[r2SCAN+rVV10] monoclinic (P21/c) HfO2, clamped to the polar phase's (111) plane at -1% biaxial strain, in its own lowest orientation (remark: the monoclinic phase is strongly distorted): cell volume divided by the number of cation sites = 34.54 Å³, mean in-plane stress (tensile positive) = -0.4 GPa
[rev-vdW-DF2] clean platinum (111) surface, ordered monolayer of the thiol C8H18S (R-SH → RS* + ½ H2, R = octyl), 5 molecules per nm², 1 per cell (remark: this kind of calculation missed its lab check; such tilts were far too large): tail tilt angle θ from the surface normal = 31 deg